{"compound": "TiV2Mo", "system": "(110)-oriented film, approximately 9 Å thick, with Zr on the outermost Ti sites", "method": "DFT-r2SCAN", "N(E) within ~0.2 eV of E_F [states/eV per atom]": 1.412}
{"compound": "TiCoNi2Si2", "space_group": "P21/m, no. 11", "system": "(1 0 0) facet, 11.4 Å thick film", "method": "mBEEF", "N(E) within ~0.2 eV of E_F [states/eV per atom]": 0.740}
{"compound": "ZrPd6Au2", "space_group": "C2/m, no. 12", "system": "(1 0 0) facet, 4.2 Å thick film", "method": "DFT-r2SCAN", "N(E) within ~0.2 eV of E_F [states/eV per atom]": 0.969}
{"compound": "Au2Ag3", "system": "(0001) film, about 12 Å thick ({111} on the underlying cubic axes)", "method": "DFT-HSE06", "N(E) within ~0.2 eV of E_F [states/eV per atom]": 0.234}
{"compound": "Zr3Au", "space_group": "P4/mmm, no. 123", "system": "(1 1 0) facet, 11.3 Å thick film", "method": "r2SCAN+SOC", "N(E) within ~0.2 eV of E_F [states/eV per atom]": 1.094}
{"compound": "MgAg2Cu", "space_group": "I-4m2, no. 119", "system": "(1 0 0) facet, 9.8 Å thick film", "method": "DFT (LDA)", "N(E) within ~0.2 eV of E_F [states/eV per atom]": 0.359}
{"compound": "NbCu2Zn3", "space_group": "P4/mmm, no. 123", "system": "(1 1 0) facet, 4.0 Å thick film", "method": "GAM", "N(E) within ~0.2 eV of E_F [states/eV per atom]": 0.630}
{"compound": "CrMnSe4", "space_group": "P2/m", "system": "sheet, 2 layers", "method": "DFT-r2SCAN", "N(E) within ~0.2 eV of E_F [states/eV per atom]": 0.333, "DOS spin polarization near E_F [%]": 54.59, "largest on-site spin moment [Bohr magnetons]": 3.315}
{"compound": "YCo2Ge2", "space_group": "P4/nmm, no. 129", "system": "(1 0 0) facet, 6.0 Å thick film", "method": "SG4", "N(E) within ~0.2 eV of E_F [states/eV per atom]": 0.723}
{"compound": "Rh2Pt", "space_group": "I4/mmm", "system": "(100) surface, 5.4 Å film", "method": "WC", "remark": "doubtful", "N(E) within ~0.2 eV of E_F [states/eV per atom]": 2.142}
{"compound": "YNbN2", "space_group": "Pnma", "system": "(010) surface, 4.9 Å film", "method": "DFT-PBEsol", "N(E) within ~0.2 eV of E_F [states/eV per atom]": 0.636}
{"compound": "Ti5Ru3", "space_group": "P4/mmm", "method": "DFT-HSE06", "N(E) within ~0.2 eV of E_F [states/eV per atom]": 0.521}